First-principles data

## cubic Hg4SF6 (Fd-3m, No. 227), ion: F, by: vacancy, directions: 3
r2SCAN (on a learned potential's structures, which DFT didn't relax again where its forces were small, with any size correction from that potential's own relaxations) results
migration barrier E_m for 3D F diffusion by the vacancy mechanism: 0.34 eV